Computed values

* Al(acetylacetonate)(CH3)/RuAl(110) (Al/Ru-terminated), acac: acetylacetonate: rev-vdW-DF2 shortest Al–Ru bond length between adsorbate and surface 2.50 Å, shortest bond from adsorbate Al to surface Al 2.79 Å, shortest C–Ru bond length between adsorbate and surface 2.19 Å, shortest O–Al bond length between adsorbate and surface 1.96 Å, shortest C–Al bond length between adsorbate and surface 2.50 Å, shortest H–Ru bond length between adsorbate and surface 1.84 Å